Calculations on V2Al in I4/mmm, No. 139 with DFT-r2SCAN yield a lattice constant a of 3.110 Å, a lattice constant c of 8.699 Å, a density of 5.088 g/cm³ and a mean distance to the nearest neighbour of 2.563 Å.